formula, case, method, remark, "solute energy at the most stable free-surface site on either side of the fracture, relative to interstitial solution in bulk Cu (negative = segregates) [eV]"
C segregated at the Σ9 (114)[11̄0] symmetric tilt grain boundary in fcc Cu, one solute atom per 1.08 nm², r²SCAN, not checked against measurements; the fracture surfaces are metastable, -1.09